Calculated properties

With r2SCAN+rVV10, we obtain for the band of the symmetric C-H stretch of CH2 bonded to two C (mixed with the C-H stretch of CH2 bonded to two C; one mode per cell) at the reacting site after the step O-H* + Ir(MeCp)(chd) → O-Ir(chd)* + MeCpH (chd = 1,3-cyclohexadiene) on α-cristobalite SiO2(101) with 4.9 single silanols per nm² (1.6 nm² cell) (remark: not checked against measurements; the product may have lower forms) an IR intensity per cell with the field normal to the surface of 2.3 km/mol.